Calculations on a Tl₅BiSe₄(100) slab (space group No. 12) (8.4 Å film) with GGA-PBEsol yield a surface energy per unit area of 0.14 J/m^2.
With GGA-PBEsol, we obtain for a Ga₃Al₂As₂Sb₃(100) slab (space group No. 119) (6.3 Å film) (remark: doubtful: the cells may differ in a second way, such as a distortion that only some of them made, so their differences needn't come from the stated change) a surface energy per unit area of 0.66 J/m^2.
With MACE-MPA-0 (machine-learned potential), we obtain for a MgLa₂SnO₆(11-20) slab (space group No. 148) (8.5 Å film) a surface energy per unit area of 1.01 J/m^2.
Calculations on a Pd₆Ge₂As(10-10) slab (space group No. 189) (17.8 Å film) with HSE03 (remark: doubtful: it includes the strain energy of another functional's geometry) yield a surface energy per unit area of 1.31 J/m^2.
Calculations on a TiPdAu(100) slab (space group No. 107) (8.3 Å film) with GGA-PBEsol yield a surface energy per unit area of 2.34 J/m^2.
Calculations on a Ta₂WTiC₄(100) slab (space group No. 119) (8.8 Å film) with GGA-PBEsol yield a surface energy per unit area of 1.73 J/m^2.
With HSE03, we obtain for a Ta₂Mn(001) slab (space group No. 139) (19.3 Å film) (remark: doubtful: it includes the strain energy of another functional's geometry) a surface energy per unit area of 3.35 J/m^2.
With r²SCAN, we obtain for the (100) surface of TiVO4 (space group Pmma) (7.6 Å film) a surface energy per unit area of 0.66 J/m^2.
With GGA-PBEsol, we obtain for the (010) surface of MnFe2Ga (space group Immm) (8.0 Å film) a surface energy per unit area of 2.27 J/m^2.
Calculations on a CrPd₈(100) slab (space group No. 139) (8.2 Å film) with r²SCAN+rVV10 (remark: not the ground state; doubtful: it includes the strain energy of another functional's geometry) yield a surface energy per unit area of 2.20 J/m^2.
With r²SCAN+SOC, we obtain for a Sc₅HfN₆(010) slab (space group No. 12) (14.2 Å film) (remark: doubtful: it includes the strain energy of another functional's geometry) a surface energy per unit area of 2.89 J/m^2.
With GGA-PBEsol, we obtain for a CsRb₃Au₄(11-20) slab (space group No. 166) (11.5 Å film) a surface energy per unit area of 0.17 J/m^2.
With r²SCAN, we obtain for a Rb₂PdH₄(100) slab (space group No. 139) (15.0 Å film) a surface energy per unit area of 0.24 J/m^2.
Calculations on a Co₂Pd₃(10-11) slab (space group No. 166) (6.9 Å film) with GGA-PBEsol yield a surface energy per unit area of 2.10 J/m^2.
With GGA-PBEsol, we obtain for a LaIrO₄(001) slab (space group No. 14) (7.4 Å film) a surface energy per unit area of 0.99 J/m^2.
Calculations on a MoGaO₃(010) slab (space group No. 15) (9.1 Å film) with r²SCAN+rVV10 (remark: not the ground state; doubtful: it includes the strain energy of another functional's geometry) yield a surface energy per unit area of 1.40 J/m^2.
With EAM (force field), we obtain for a CoPt₃Ni₂(010) slab (space group No. 65) (5.7 Å film) a surface energy per unit area of 2.50 J/m^2.
With MACE-MPA-0 (machine-learned potential), we obtain for the (100) surface of CdHg4Se2Te3 (space group I-4m2) (9.0 Å film) a surface energy per unit area of 0.10 J/m^2.
Calculations on a Cr₃Pd₇(110) slab (space group No. 12) (14.9 Å film) with PET-OMat-S (machine-learned potential) (remark: not the ground state) yield a surface energy per unit area of 1.81 J/m^2.
With vdW-DF, we obtain for the (110) surface of TaFeRhZn (space group F-43m) (8.5 Å film) (remark: doubtful: it includes the strain energy of another functional's geometry) a surface energy per unit area of 2.12 J/m^2.
Calculations on an YSc₈(110) slab (space group No. 139) (6.9 Å film) with WC (remark: doubtful: it includes the strain energy of another functional's geometry) yield a surface energy per unit area of 1.33 J/m^2.
In experiments on Cu0.4Au0.6 (alloy), the mean surface energy is 0.91 J/m² (1123 K). Calculations on an Au₃Cu₂(001) slab (space group No. 12) (4.5 Å film) with EAM (force field) yield a surface energy per unit area of 1.80 J/m^2.
With SCAN+rVV10, we obtain for the (001) surface of Sc2SbS (space group Pnma) (6.5 Å film) (remark: doubtful: it includes the strain energy of another functional's geometry) a surface energy per unit area of 1.58 J/m^2.
With HSE, we obtain for an Ag₇Al₃(110) slab (space group No. 25) (7.1 Å film) (remark: doubtful: it includes the strain energy of another functional's geometry) a surface energy per unit area of 0.73 J/m^2.